Calculated properties

## Ca3HgN (Cmcm), element: F
r²SCAN results
calculated bandgap of the F-filled structure: 0.00 eV

## Ba$_{3}$Ca$_{3}$GaBi$_{2}$ (P$\bar{6}$2m), element: F
r2SCAN+rVV10 results
calculated bandgap of the F-filled structure: 0.47 eV